DFT results

Task: estimate the PET-OMat-S (machine-learned potential) result for hcp Cu (remark: without LO-TO splitting).
Answer: highest Γ-point phonon frequency 245 cm-1

Task: estimate the PET-OMAD-S (machine-learned potential) result for ordered CdS0.125Te0.875 (Pmmm) (remark: without LO-TO splitting).
Answer: highest Γ-point phonon frequency 166 cm-1